Calculated properties

Tl2PtBrCl5 in I4mm by r²SCAN+rVV10 => average electron effective mass 0.61 m_e
C14H11FN2O3 in Cc by r²SCAN+rVV10 => average electron effective mass 2.90 m_e
Ba9Nb2O(CN2)N8 in P-1 by DFT-r2SCAN => average electron effective mass 1.80 m_e
Cs4AuBrF2 in I4/mmm by r²SCAN+rVV10 => average electron effective mass 0.67 m_e
Rb2PdCl4 in P4/mmm by r²SCAN+rVV10 => average electron effective mass 1.30 m_e
high carnegieite (NaAlSiO4) by DFT-r2SCAN => average electron effective mass 0.52 m_e
Cs6HI3Cl2 in C2/m by r²SCAN+rVV10 => average electron effective mass 0.69 m_e
Cu2GaAlSe4 in I-4 by DFT-r2SCAN => average electron effective mass 0.14 m_e